Simulation summary

## amorphous Zr₀.₄₃Ti₀.₃₈Nb₀.₁₉O₂.₀₉₅
r2SCAN+rVV10 results
remark: a learned potential made the glass; this method failed its lab check; its conductivities tend to be low
Allen-Feldman thermal conductivity at 300 K: 1.03 W/(m K)
thermal diffusivity at 300 K: 0.412 mm²/s

## amorphous Co71P18Y11
r2SCAN results
remark: a learned potential made the glass
harmonic heat capacity (100 K): 0.235 J/(g K)
harmonic heat capacity (150 K): 0.316 J/(g K)
harmonic heat capacity (200 K): 0.359 J/(g K)
harmonic heat capacity (250 K): 0.383 J/(g K)
harmonic heat capacity (300 K): 0.398 J/(g K)
harmonic heat capacity (400 K): 0.413 J/(g K)